Simulation summary

* RhCo6Pt [No. 123], palladium on the platinum site, 1-in-4 replacement: PBEsol density of states within about 0.4 eV of the Fermi level 1.260 states/eV per atom, spin polarisation near the Fermi level -44.58 %, net spin moment of the cell 45.06 μB, largest spin moment on one atom 1.771 μB
* Mg3Si2 [No. 127], neutral magnesium self-interstitial, 40 atoms/cell: rev-vdW-DF2 density of states within about 0.4 eV of the Fermi level 0.278 states/eV per atom
* Cs2HgF5 [No. 123]: r2SCAN density of states within about 0.4 eV of the Fermi level 0.439 states/eV per atom
* alpha-TiAu, silver on the gold site, 25% Ag doping: optB88-vdW density of states within about 0.4 eV of the Fermi level 0.615 states/eV per atom
* Ir5In2Sn5 [No. 107], lead on the indium site, 1-in-6 replacement: HSE06 (remark: doubtful: the average over energy may be far from the value at the Fermi level itself, and can even change the other way) density of states within about 0.4 eV of the Fermi level 0.333 states/eV per atom
* NbRh [No. 123], lead on the niobium site, 1-in-16 replacement: HSE06 density of states within about 0.4 eV of the Fermi level 0.658 states/eV per atom
* RuB [P-6m2]: rev-vdW-DF2 density of states within about 0.4 eV of the Fermi level 0.312 states/eV per atom
* MnAu12Ag3 [P4/mmm]: r2SCAN (remark: doubtful) density of states within about 0.4 eV of the Fermi level 0.305 states/eV per atom
* Ta2Nb4As3P3 [Cm]: optB88-vdW density of states within about 0.4 eV of the Fermi level 0.273 states/eV per atom
* ZrNiCuAl [No. 187]: optB86b-vdW density of states within about 0.4 eV of the Fermi level 0.597 states/eV per atom
* plutonium tribromide (PuBr3) [No. 176]: r2SCAN (remark: doubtful) density of states within about 0.4 eV of the Fermi level 0.781 states/eV per atom, spin polarisation near the Fermi level 100 %
* ZrTa2NbN4 [No. 99]: r2SCAN density of states within about 0.4 eV of the Fermi level 0.380 states/eV per atom
* AgAl4 [C2/m], Si substituting for Al, 1 in 24: HSE06 density of states within about 0.4 eV of the Fermi level 0.308 states/eV per atom
* Y2ZnGe [C2/m]: PBEsol density of states within about 0.4 eV of the Fermi level 0.538 states/eV per atom
* CuSbTe [No. 198], selenium on the tellurium site, 1-in-8 replacement: r2SCAN density of states within about 0.4 eV of the Fermi level 0.493 states/eV per atom
* TiSnTaS6 [No. 8], neutral tin self-interstitial, 27 atoms/cell: r2SCAN-L density of states within about 0.4 eV of the Fermi level 0.426 states/eV per atom
* Sc2PdAu [No. 123], zirconium on the scandium site, 1-in-16 replacement: HSE12s density of states within about 0.4 eV of the Fermi level 0.545 states/eV per atom
* CoPTe [No. 31]: r2SCAN density of states within about 0.4 eV of the Fermi level 0.207 states/eV per atom
* WAl5 [No. 182], silicon on the tungsten site, 1-in-8 replacement: rev-vdW-DF2 density of states within about 0.4 eV of the Fermi level 0.302 states/eV per atom
* ordered TaWS1.5Se2.5 [No. 8]: vdW-DF-C09 density of states within about 0.4 eV of the Fermi level 0.349 states/eV per atom
* NbRhPtPd [No. 119], neutral vacancy on the rhodium sublattice, 32 atoms/cell: HSE06 density of states within about 0.4 eV of the Fermi level 0.451 states/eV per atom
* Nb6FePd [No. 200]: PBEsol density of states within about 0.4 eV of the Fermi level 0.945 states/eV per atom
* Sr2Pt4CuAl3 [No. 115], lithium on the copper site, 1-in-4 replacement: r2SCAN+rVV10 density of states within about 0.4 eV of the Fermi level 0.421 states/eV per atom
* Mg4YCu [No. 65], manganese on the magnesium site (site 6 of 6), 1-in-32 replacement: r2SCAN+rVV10 density of states within about 0.4 eV of the Fermi level 0.506 states/eV per atom, spin polarisation near the Fermi level -1.90 %, net spin moment of the cell 4.12 μB, largest spin moment on one atom 4.362 μB